Formula	Case	Functional	Remark	Result
the reaction RuHF4* → RuF4* + H* on Al/Ru-terminated RuAl(110)	-	harmonic transition-state theory on RPBE//rev-vdW-DF2	-	log10 k_f(200 °C) in s⁻¹ 12.4; log10 k_f(300 °C) in s⁻¹ 12.7; log10 k_f(400 °C) in s⁻¹ 12.8; log10 of the site-normalized backward rate constant in s⁻¹ at unit coverages, 300 °C 7.6
loss of one N atom from adsorbed N2O to the Ru(0001) surface, leaving NO* and N*, at a CO precoverage of 9.8 per nm²	lateral cell area: 1.02 nm²	harmonic transition-state theory on r²SCAN+rVV10//rev-vdW-DF2	the same calculation in rev-vdW-DF2 missed its lab check on clean surfaces' barriers; the barrier may be too high, as the path starts above the reactants' lowest state	log10 k_f(200 °C) in s⁻¹ 9.8; log10 k_f(300 °C) in s⁻¹ 10.1; log10 k_f(400 °C) in s⁻¹ 10.4; log10 of the site-normalized backward rate constant in s⁻¹ at unit coverages, 300 °C -4.6; log10 of the unblocked reaction probability per gas-surface encounter at 300 °C (no blocking by the layer) 0.0
surface step Ti(CH3)2* + H* → Ti(CH3)* + CH4* on the Si/Ti-terminated (0001) face of Ti5Si3	-	harmonic transition-state theory on RPBE//rev-vdW-DF2	the program warned about an electronic state; only an estimate, as no saddle converged	log10 k_fwd (s⁻¹ per site, unit coverages) at 200 °C -6.6; log10 k_fwd (s⁻¹ per site, unit coverages) at 300 °C -3.0; log10 k_fwd (s⁻¹ per site, unit coverages) at 400 °C -0.6; log10 of the site-normalized backward rate constant in s⁻¹ at unit coverages, 300 °C 5.2
dissociation of adsorbed CH2N into adsorbed CH2 and N on Mo/Si-terminated tetragonal MoSi2(110)	-	harmonic transition-state theory on optB88-vdW//rev-vdW-DF2	the same calculation in rev-vdW-DF2 missed its lab check on barriers	log10 k_f(200 °C) in s⁻¹ 0.3; log10 k_f(300 °C) in s⁻¹ 2.6; log10 k_f(400 °C) in s⁻¹ 4.2; log10 of the site-normalized backward rate constant in s⁻¹ at unit coverages, 300 °C -1.9
the reaction Rh(EtCp)(chd)* → Rh(chd)* + (EtCp)* on Rh(211)	chd: 1,3-cyclohexadiene	harmonic transition-state theory on r²SCAN+rVV10//rev-vdW-DF2	the same calculation in rev-vdW-DF2 missed its lab check on barriers; an adsorbate's ring lies on the surface, and has nearly left its metal; DFT didn't follow the whole path; the saddle is mainly another motion than the bond's breaking; the slab's lower magnetic state isn't used	log10 k_f(200 °C) in s⁻¹ 11.5; log10 k_f(300 °C) in s⁻¹ 11.8; log10 k_f(400 °C) in s⁻¹ 12.0
surface step Si3H8* → SiH3SiH2* + SiH3* on Si-terminated C54-TiSi2(111) with a preadsorbed CH3 coverage of 10.3 nm⁻²	lateral cell area: 1.36 nm²	harmonic transition-state theory on optB88-vdW//rev-vdW-DF2	the same calculation in rev-vdW-DF2 missed its lab check on clean surfaces' barriers; the surface itself rearranges; it may split as it lands; the layer has a lower arrangement that the search missed; may include a further rebuilding of the surface; only an estimate, as no saddle converged	log10 k_f(200 °C) in s⁻¹ -18.1; log10 k_f(300 °C) in s⁻¹ -12.7; log10 k_f(400 °C) in s⁻¹ -8.8
reaction Zr(CH3O)(MeCp)* → Zr(CH3O)* + (MeCp)* on Al-terminated D023-ZrAl3(110)	-	harmonic transition-state theory on RPBE//rev-vdW-DF2	DFT didn't follow the whole path; the saddle is mainly another motion than the bond's breaking	log10 k_f(200 °C) in s⁻¹ -2.7; log10 k_f(300 °C) in s⁻¹ 0.3; log10 k_f(400 °C) in s⁻¹ 2.5; log10 of the site-normalized backward rate constant in s⁻¹ at unit coverages, 300 °C 6.8
scission of surface-bound Hf(NH)Br3 into surface-bound HfBr3 and NH on the Hf/N termination of HfN(100)	-	harmonic transition-state theory on RPBE//rev-vdW-DF2	only an estimate, as no saddle converged	log10 k_f(200 °C) in s⁻¹ -13.4; log10 k_f(300 °C) in s⁻¹ -8.9; log10 k_f(400 °C) in s⁻¹ -5.7; log10 of the site-normalized backward rate constant in s⁻¹ at unit coverages, 300 °C 7.7
splitting of surface-bound CH3CH2OH into surface-bound CH2CH2OH and H on the molybdenum (110) surface already carrying 2.3 cyclopentadienyl ligands per square nanometer	lateral cell area: 1.75 nm²	harmonic transition-state theory on RPBE//rev-vdW-DF2	the reactant is unbound in this method, so this means little	log10 k_f(200 °C) in s⁻¹ 2.8; log10 k_f(300 °C) in s⁻¹ 4.5; log10 k_f(400 °C) in s⁻¹ 5.6
bond-breaking step that turns adsorbed CHCHNH2 into adsorbed CHCHNH plus hydrogen adatom on Co/Si-terminated CoSi2(110)	-	harmonic transition-state theory on optB88-vdW//rev-vdW-DF2	the same calculation in rev-vdW-DF2 missed its lab check on barriers	log10 k_f(200 °C) in s⁻¹ 5.2; log10 k_f(300 °C) in s⁻¹ 6.7; log10 k_f(400 °C) in s⁻¹ 7.8; log10 of the site-normalized backward rate constant in s⁻¹ at unit coverages, 300 °C 1.5
CH3CCH2_ads → CH2CCH2_ads + H_ads on aluminum-terminated NiAl(100)	-	harmonic transition-state theory on optB88-vdW//rev-vdW-DF2	the same calculation in rev-vdW-DF2 missed its lab check on barriers	log10 k_f(200 °C) in s⁻¹ 3.3; log10 k_f(300 °C) in s⁻¹ 4.9; log10 k_f(400 °C) in s⁻¹ 6.1; log10 of the site-normalized backward rate constant in s⁻¹ at unit coverages, 300 °C 0.4
reaction Ni(tmeda)Cl2* → NiCl2* + tmeda* on Ni/Si-terminated NiSi(111) precovered with 5.2 Cl per nm²	1.54 nm² cell, tmeda: tetramethylethylenediamine	harmonic transition-state theory on r²SCAN+rVV10//rev-vdW-DF2	the same calculation in rev-vdW-DF2 missed its lab check on clean surfaces' barriers; the layer rearranges into a higher form than its reference, and a lower one may exist; the search may have missed a lower arrangement of the layer; the path may rise further; only an estimate, as no saddle converged; may be too fast, as any rise to the separated fragments isn't counted; may be bound too weakly, as this method favours another spin	log10 k_f(200 °C) in s⁻¹ 12.9; log10 k_f(300 °C) in s⁻¹ 12.7; log10 k_f(400 °C) in s⁻¹ 12.6
reaction Al(CH3CH(CH2)CH3)I2* → Al(CH3CH(CH2)CH3)I* + I* on Al/Cu-terminated η2-CuAl(001) (axes b < c < a)	-	harmonic transition-state theory on rev-vdW-DF2	this method missed its lab check on barriers; no saddle was found on the path	log10 k_f(200 °C) in s⁻¹ 9.6; log10 k_f(300 °C) in s⁻¹ 10.4; log10 k_f(400 °C) in s⁻¹ 11.0; log10 of the site-normalized backward rate constant in s⁻¹ at unit coverages, 300 °C 11.8; reactive sticking coefficient at 300 °C (log10) 0.0
CH2CCH* → CH2CC* + H* step on the (101) face of Al/Cu-terminated θ-CuAl2	-	harmonic transition-state theory on optB88-vdW//rev-vdW-DF2	the same calculation in rev-vdW-DF2 missed its lab check on barriers	log10 k_f(200 °C) in s⁻¹ -2.0; log10 k_f(300 °C) in s⁻¹ 0.7; log10 k_f(400 °C) in s⁻¹ 2.7; log10 of the site-normalized backward rate constant in s⁻¹ at unit coverages, 300 °C 3.4
reaction NiH(tmeda)Cl* → Ni(tmeda)Cl* + H* on Al-terminated Ni2Al3(10-11)	tmeda: tetramethylethylenediamine	harmonic transition-state theory on RPBE//rev-vdW-DF2	-	log10 k_f(200 °C) in s⁻¹ 8.8; log10 k_f(300 °C) in s⁻¹ 9.6; log10 k_f(400 °C) in s⁻¹ 10.2; log10 of the site-normalized backward rate constant in s⁻¹ at unit coverages, 300 °C 7.8
reaction IrO(MeCp)* → IrO* + (MeCp)* on Ir(211)	-	harmonic transition-state theory on optB88-vdW//rev-vdW-DF2	the same calculation in rev-vdW-DF2 missed its lab check on barriers; an adsorbate's ring lies on the surface, and has nearly left its metal	log10 k_f(200 °C) in s⁻¹ 10.6; log10 k_f(300 °C) in s⁻¹ 11.0; log10 k_f(400 °C) in s⁻¹ 11.3